- bare Ir(111), N atom (bonded to 2 C, and to Ir of the surface) of intact adsorbed pyridine, coverage 0.98 per nm²: r²SCAN ΔSCF on r²SCAN+rVV10 geometries (remark: not checked against measurements) core-level N 1s binding-energy shift (relative to N bonded to 2 C in gaseous pyridine, after adding the adsorbate-free surface's work function) -1.31 eV, initial-state part of the N 1s shift (relative to N bonded to 2 C in gaseous pyridine, after adding the adsorbate-free surface's work function) 2.16 eV, final-state (screening) part of the N 1s shift (relative to N bonded to 2 C in gaseous pyridine, after adding the adsorbate-free surface's work function) -3.47 eV
- amorphous Al2O3 with 7.2 OH per nm², N atom (bonded to N and C, and to Al of the surface) of intact adsorbed benzotriazole, coverage 0.90 per nm²: PBEsol ΔSCF on r²SCAN+rVV10 geometries (remark: not checked against measurements; one small patch, and a learned potential made the glass; the surface is metastable, as it has a lower form) core-level N 1s binding-energy shift (relative to N bonded to N and C in gaseous benzotriazole) 0.23 eV
- ZnO, Li–N defect pair (Li$_\text{i}$–N$_\text{O}$), charge 0, atom: N with 1 Li at 1.93 Å and 4 Zn at 1.94 to 1.96 Å, part of the defect: HSE06 ΔSCF on r²SCAN geometries (remark: such values missed their lab check) N 1s core-level shift with respect to N_O in the -1 charge state 0.83 eV
- Si, F–N defect pair (F$_\text{i}$–N$_\text{Si}$), charge 0, atom: N with 3 Si at 1.82 to 1.84 Å and 1 F at 2.34 Å, part of the defect: HSE06 ΔSCF on r²SCAN geometries (remark: such values missed their lab check; one k-point can split like atoms by about 0.3 eV) N 1s core-level shift with respect to N_Si in the -1 charge state 0.29 eV
- silanol-terminated SiO$_{2}$ (α-cristobalite, (101) face) with 4.9 single ≡Si–OH sites per nm², N atom (in C9H22N3, which has no bond to the surface; bonded to H and 2 C) of reacted N,N'-diisopropyl-N'',N''-dimethylguanidine (turned into C9H22N3 (with H from the slab, with no bond to the surface)), coverage 0.61 per nm²: r²SCAN ΔSCF on r²SCAN+rVV10 geometries (remark: not checked against measurements; other products may be lower) core-level N 1s binding-energy shift (relative to N bonded to H and 2 C in gaseous Hguan) 1.30 eV, initial-state part of the N 1s shift (relative to N bonded to H and 2 C in gaseous Hguan) 1.92 eV, final-state (screening) part of the N 1s shift (relative to N bonded to H and 2 C in gaseous Hguan) -0.62 eV
- clean (0001) surface of hexagonal La$_{2}$O$_{3}$, N atom (in C2H6N; bonded to 2 C, and to 2 La of the surface) of the adsorbed product of the step Hf(NMe2)4 → Hf(NMe2)3* + NMe2*, coverage 0.83 per nm²: PBEsol ΔSCF on r²SCAN+rVV10 geometries (remark: not checked against measurements; the product may have lower forms; a little less sure, as it converged slowly) N 1s binding energy shift relative to N bonded to 2 C and one Hf in gas-phase TDMAH -1.12 eV
- atomistic model 2 of a layer of SiO$_{2}$ on top of Si$_{3}$N$_{4}$, N atom (bonded to 3 Si at 1.71 to 1.74 Å; 1.7 Å from the defect's centre; 0.4 Å into the amorphous Si3N4 from the interface) at a Si dangling bond (backed by three N) (charge +1; 2.0 Å into the amorphous Si3N4 from the interface) in a stack: HSE06 ΔSCF (remark: atoms' shifts narrowly missed their lab check; one small model of the interface) N 1s chemical shift relative to the same atom in the absence of the defect 1.23 eV
- AlN(10$\bar{1}$0) (clean surface), N atom (bonded to 2 C and Si) of intact adsorbed SiH(NMe2)3, coverage 1.08 per nm²: HSE06 ΔSCF on r²SCAN+rVV10 geometries (remark: not checked against measurements; at best metastable, as a reacted form is lower) chemical shift ΔE$_{b}$ of the N 1s core level relative to N with 2 C and one Si as bonded neighbours in an isolated HSi(NMe2)3 molecule 1.40 eV
- Mo(110)-(2×1)-O (θ = 1/2, 3-fold hollow sites), N atom (bonded to 2 C) of intact adsorbed 1,2,4-triazole, coverage 0.89 per nm²: r²SCAN ΔSCF on r²SCAN+rVV10 geometries (remark: not checked against measurements) core-level N 1s binding-energy shift (relative to N bonded to 2 C in gaseous triazole, after adding the adsorbate-free surface's work function) -0.80 eV, initial-state part of the N 1s shift (relative to N bonded to 2 C in gaseous triazole, after adding the adsorbate-free surface's work function) 1.41 eV, final-state (screening) part of the N 1s shift (relative to N bonded to 2 C in gaseous triazole, after adding the adsorbate-free surface's work function) -2.21 eV
- adsorbate-free Ru(0001), N atom (bonded to H, and to 3 Ru of the surface) of intact adsorbed NH, coverage 0.99 per nm²: RPBE ΔSCF on r²SCAN+rVV10 geometries (remark: not checked against measurements) N 1s BE shift from N with 3 bonded H neighbors in NH$_{3}$ vapor (WF of the adsorbate-free surface added) -2.93 eV
- RuAl(110) (clean surface), N atom (bonded to 2 Ru and Al of the surface) of adsorbed atomic N, coverage 1.00 per nm²: PBEsol ΔSCF on r²SCAN+rVV10 geometries (remark: not checked against measurements) N 1s BE shift from N with 3 bonded H neighbors in NH$_{3}$ vapor (WF of the adsorbate-free surface added) -3.53 eV
- hydroxylated monoclinic HfO2(-111), with 2.3 terminal OH and 2.3 bridging OH per nm², N atom (bonded to 2 C and Zr; accepting an H bond from O; one of 2 alike) of intact adsorbed ZrCp(NMe2)3, coverage 0.76 per nm²: r²SCAN ΔSCF on r²SCAN+rVV10 geometries (remark: not checked against measurements) shift in N 1s binding energy from that of N bonded to 2 C and Zr in tris(dimethylamido)cyclopentadienylzirconium vapour 0.24 eV, initial-state part of the N 1s shift (relative to N bonded to 2 C and Zr in gaseous ZrCp(NMe2)3) 1.23 eV, final-state (screening) part of the N 1s shift (relative to N bonded to 2 C and Zr in gaseous ZrCp(NMe2)3) -0.99 eV
- cubic diamond (C), O–N defect pair (O$_\text{C}$–N$_\text{C}$), charge -1, atom: N with 3 C at 1.44 to 1.46 Å, part of the defect: HSE06 ΔSCF on r²SCAN geometries (remark: such values missed their lab check) N 1s core-level shift with respect to N_C in the +1 charge state -5.20 eV
- (0001)-oriented β-Si$_{3}$N$_{4}$ with surface concentrations of 6.0 × 10¹⁴ NH$_{2}$/cm² and 6.0 × 10¹⁴ NH/cm², N atom (in C6H20N4Ta; bonded to 2 C and Ta; one of 3 alike) of the adsorbed product of the step N-Ta(NMe2)4* + NH3 → N-Ta(NH2)(NMe2)3* + HNMe2 (earlier: Ta(NMe2)5 binds at N-H and loses NMe2 as HNMe2), coverage 0.67 per nm²: HSE06 ΔSCF on r²SCAN+rVV10 geometries (remark: not checked against measurements; the product may have lower forms) core-level N 1s binding-energy shift (relative to N bonded to 2 C and Ta in gaseous Ta(NMe2)5, the mean over its unlike such atoms) -0.92 eV
- Si$_{3}$N$_{4}$ on polar GaN surfaces, N atom (bonded to 1 H at 1.01 Å and 2 Si at 1.71 Å; 5.5 Å into the amorphous Si3N4 from the interface at the Ga face (0001) of GaN) in a stack: HSE06 ΔSCF (remark: atoms' shifts narrowly missed their lab check; one small model of the interface; includes this model's interface dipole) N 1s BE shift (reference: mean peak position inside the GaN) 0.04 eV
- cubic BN, B vacancy, charge -3, atom: N with 3 B at 1.46 Å, 1.7 Å from the defect: PBEsol ΔSCF on r²SCAN geometries (remark: such values missed their lab check) E$_{B}$(N 1s) − E$_{B}$(N 1s, perfect crystal) -4.23 eV
- adsorbate-free W(110), N atom (bonded to H, N and C, and to W of the surface) of intact adsorbed 1,2,4-triazole, coverage 0.88 per nm²: r²SCAN ΔSCF on r²SCAN+rVV10 geometries (remark: not checked against measurements) core-level N 1s binding-energy shift (relative to N bonded to H, C and N in gaseous triazole, after adding the adsorbate-free surface's work function) -2.21 eV, initial-state part of the N 1s shift (relative to N bonded to H, C and N in gaseous triazole, after adding the adsorbate-free surface's work function) 0.97 eV, final-state (screening) part of the N 1s shift (relative to N bonded to H, C and N in gaseous triazole, after adding the adsorbate-free surface's work function) -3.18 eV
- TiN(100) (clean surface), N atom (bonded to 2 H and C, and to Ti of the surface) of intact adsorbed aniline, coverage 0.86 per nm²: r²SCAN ΔSCF on r²SCAN+rVV10 geometries (remark: not checked against measurements) core-level N 1s binding-energy shift (relative to N bonded to 2 H and C in gaseous aniline, after adding the adsorbate-free surface's work function) -1.32 eV, initial-state part of the N 1s shift (relative to N bonded to 2 H and C in gaseous aniline, after adding the adsorbate-free surface's work function) 1.23 eV, final-state (screening) part of the N 1s shift (relative to N bonded to 2 H and C in gaseous aniline, after adding the adsorbate-free surface's work function) -2.55 eV
- GaN, N–Sn defect pair (N$_\text{i}$–Sn$_\text{Ga}$), charge 0, atom: N with 1 N at 1.57 Å, 2 Ga at 1.83 to 2.00 Å and 1 Sn at 2.08 Å, part of the defect: HSE06 ΔSCF on r²SCAN geometries (remark: such values missed their lab check) E$_{B}$(N 1s) − E$_{B}$(N 1s, perfect crystal) -0.35 eV
- monoclinic HfO2(010) between TiN(001) electrodes with 3.7 more O per nm², N atom (bonded to 5 Ti at 2.08 to 2.17 Å and 1 Al at 2.28 Å; bonded to the added Al; 2.1 Å into the electrode from the electrode's outer plane) at Al on Ti's site (in the electrode's outer plane) in a stack: r²SCAN ΔSCF (remark: atoms' shifts narrowly missed their lab check; one small model of the interface) N 1s chemical shift relative to the same atom in the absence of the defect -0.31 eV
- SiO2 on the polar faces of Al0.25Ga0.75N, N atom (bonded to 1 Si at 1.80 Å, 1 Al at 1.90 Å and 2 Ga at 1.95 to 1.98 Å; 0.7 Å into the Al0.25Ga0.75N from the interface at the N face (000-1) of Al0.25Ga0.75N) in a stack: r²SCAN ΔSCF on HSE06 geometries (remark: atoms' shifts narrowly missed their lab check; one small model of the interface) N 1s BE shift (reference: mean peak position inside the Al$_{0.25}$Ga$_{0.75}$N) 0.47 eV
- SiO$_{2}$ on polar GaN surfaces, N atom (bonded to 4 Ga at 1.92 to 1.99 Å; 2.4 Å from the defect's centre; 6.0 Å into the GaN from the interface at the N face (000-1) of GaN) at interstitial H (charge -1; 4.6 Å into the GaN from the interface at the N face (000-1) of GaN) in a stack: HSE06 ΔSCF (remark: atoms' shifts narrowly missed their lab check; one small model of the interface) N 1s binding energy shift referenced to the average in the interior of defect-free GaN -0.55 eV
- HfSiO4 (I41/amd), N on O's site next to N on O's site, charge 0, atom: N with 1 N at 1.53 Å, 1 Si at 1.73 Å and 2 Hf at 2.23 to 2.24 Å, part of the defect: HSE06 ΔSCF on r²SCAN geometries (remark: such values missed their lab check) N 1s core-level shift with respect to N_O in the -1 charge state 2.93 eV
- adsorbate-free Cu(111), N atom (in N2; bonded to N) of reacted N2O (split into N2 (on Cu) and O (on Cu)), coverage 1.14 per nm²: RPBE ΔSCF on r²SCAN+rVV10 geometries (remark: not checked against measurements; other products may be lower) change in N 1s binding energy from that of N bonded to N in N$_{2}$O vapour, after adding the surface's pre-adsorption work function -4.06 eV